Si₇C [I4̄2m] by PET-OMat-S (machine-learned potential) => mean atomic volume 17.4 Å³/atom
ZrRu₂In [Fm3̄m] by DFT-LDA => lowest Γ-point phonon frequency excluding acoustic modes (imaginary reported as negative) 154.1 cm^-1
CoPt2NiSi2 [R3m], -0.75% biaxial strain in the (0001) plane by SCAN+rVV10 => DOS near E_F (about ±0.2 eV) 0.336 states/eV per atom, strain energy per atom 1.145 meV per atom, mean biaxial stress (tension positive) -2.103 GPa
ordered Ge₀.₇₅Si₀.₂₅O₂ [Pmmm] by r2SCAN meta-GGA (remark: without LO-TO splitting) => highest optical phonon frequency at Γ 894 cm^-1
CSi11 [P3m1] by optB88-vdW => calculated energy band gap 0.00 eV
FrCsAt2 [P4/mmm], +1.6% biaxial strain in the (001) plane by r2SCAN+rVV10+SOC => mean atomic volume 52.5 Å³/atom
Cu₂CdGeSe₂Te₂ [Fmm2] by MS2 (remark: doubtful: it includes the strain energy of another functional's geometry) => E_f -0.20 eV/atom
Ba₂LaTaS₆ [R3̄] by evGW@r2SCAN => calculated minimum direct band gap 2.527 eV
NaAl₂BiO₆ [R3] by HISS => calculated energy band gap 2.86 eV
HfCoP [P6̄m2] by HSE06 hybrid DFT => single-crystal elastic constant C13 132.1 GPa, single-crystal elastic constant C33 252.7 GPa, single-crystal elastic constant C44 104.2 GPa, isotropic Poisson ratio (VRH) 0.308, isotropic aggregate V_P 5.573 km/s, transverse wave speed c_T in a polycrystalline solid 2.934 km/s
ordered RuGe₀.₂Si₀.₈ [P4/mmm] by SevenNet-l3i5 (machine-learned potential) => modulus of rigidity (Hill average) 51.42 GPa, VRH-averaged elastic modulus E 144.7 GPa, single-crystal elastic constant C11 365.0 GPa, single-crystal elastic constant C12 215.2 GPa, single-crystal elastic constant C13 220.4 GPa, single-crystal elastic constant C33 308.4 GPa
BeAu2SiTe4 [I-4] by DFT (PBEsol) (remark: without LO-TO splitting) => highest optical phonon frequency at Γ 440 cm^-1
NaYRuH₆ [F4̄3m] by B3LYP => calculated minimum direct band gap 4.404 eV
BaMg₂Si₂ [I4/mmm] by HSE06 hybrid DFT => calculated energy band gap 0.00 eV
Sr₂PdAl [R3m] by DFT (PBEsol) => DOS near E_F (about ±0.2 eV) 0.803 states/eV per atom, mean Fermi velocity ⟨v_F⟩ 4.109 10⁵ m/s, modulus of rigidity (Hill average) 6.43 GPa, VRH-averaged elastic modulus E 17.74 GPa, single-crystal elastic constant C11 45.49 GPa, single-crystal elastic constant C12 33.78 GPa
ScAuS₂ [P3m1] by DFT (PBEsol) => mean atomic volume 19.9 Å³/atom
zinc-blende MnTe, fixed MgTe cell by TM => largest atomic spin magnetic moment 4.414 μB [experiment: unstrained MnTe (NiAs type, P63/mmc): ordered moment 5 μB (for Mn)]
rhombohedral perovskite LaAlO₃, (0001)-plane biaxial strain: -3% by r2SCAN+D3(BJ)-ATM (remark: without LO-TO splitting) => highest optical phonon frequency at Γ 838 cm^-1
Sn₃BiSbSe₆ [P312] by r2SCAN+rVV10 => calculated energy band gap 0.00 eV
CdHg₂ZnS₄ [Cm], -1.5% uniaxial strain parallel to [100] by PET-OMat-S (machine-learned potential) => lowest Γ-point phonon frequency excluding acoustic modes (imaginary reported as negative) 22.85 cm^-1
Cd₂Zn₃S₂Se₃ [Imm2], -0.75% uniaxial strain parallel to [010] by MACE-MPA-0 (machine-learned potential) => mean atomic volume 24.5 Å³/atom
ZrTiPt [I4mm] by DFT (PBEsol) => product of resistivity and electron mean free path, averaged over directions 12.32 10⁻¹⁶ Ω m², in-plane ρλ product 11.24 10⁻¹⁶ Ω m², ρ × λ parallel to the c axis 15.26 10⁻¹⁶ Ω m², isotropic Poisson ratio (VRH) 0.326, isotropic aggregate V_P 4.818 km/s, transverse wave speed c_T in a polycrystalline solid 2.448 km/s
B2 KH, (001)-plane biaxial strain: -1.2% by r2SCAN meta-GGA => calculated energy band gap 2.81 eV
ZnCd₂Al₂Se₆ [P1] by DFT (PBEsol) => direction-averaged optical dielectric constant 6.618, orientationally averaged refractive index in the long-wavelength limit 2.572
rutile HfO₂ by DFT (PBEsol) => largest normal-mode wavenumber at the simulation cell's Brillouin-zone center 798.7 cm^-1
YAuP [P-6m2] by optPBE-vdW => E_f -0.93 eV/atom
Y2Sc2AlN5 [R3m] by HSE06 hybrid DFT => E_f -1.69 eV/atom
CdMg5S4Te2 [P3m1] by SevenNet-0 (machine-learned potential) (remark: without LO-TO splitting) => highest optical phonon frequency at Γ 348 cm^-1
Sc₂AlSi₂ [Immm] by MACE-MPA-0 (machine-learned potential) => modulus of rigidity (Hill average) 67.63 GPa, VRH-averaged elastic modulus E 165.2 GPa, isotropic Poisson ratio (VRH) 0.221, isotropic aggregate V_P 7.593 km/s, transverse wave speed c_T in a polycrystalline solid 4.542 km/s, Debye temperature derived from elastic moduli 576.0 K
CsHSe [Ama2] by PET-MAD-S 1.6 (machine-learned potential) (remark: without LO-TO splitting) => highest optical phonon frequency at Γ 2386 cm^-1
LuSc₃O₆ [R3] by WC (remark: doubtful: it includes the strain energy of another functional's geometry) => E_f -3.60 eV/atom
Ba2HgSOBr2 [Cm] by DFT (PBEsol) => bulk modulus K 26 GPa